We ran r²SCAN+rVV10 on As$_3$LaMg$_3$ [P6$_3$/mmc] and found that its B$_0$ is 59 GPa.

When Ta6MoIr [I4/mmm] is calculated with r²SCAN, the B$_0$ is 237 GPa.